## BiHgBaK in F-43m
r²SCAN results
hole conductivity effective mass (directional harmonic mean): 0.410 m0

## GaPdY in Pnma, (001) facet, film 7.5 angstroms in thickness
PET-MAD-S 1.6 (machine-learned potential) results
γ_surf: 1.61 J m⁻²

## CsYbCoS3 in Cmcm, neutral S vacancy (next to 2 Co), 36-atom cell, from the pure elements
SevenNet-l3i5 (machine-learned potential) results
formation energy E_f: 1.22 eV

## RbAuSeS2 in C2/c, (100) surface, 9.1 Å film
MVS results
remark: doubtful: the cells may differ in a second way, such as a distortion that only some of them made, so their differences needn't come from the stated change
E_vac − E_VBM: 5.01 eV